Simulation summary

According to r2SCAN+U+rVV10, EuFe2Br8 [C2/m] has an effective mass of electrons along the crystallographic c axis of 1.4 m_0 and an electron effective mass along [010] of 42 m_0.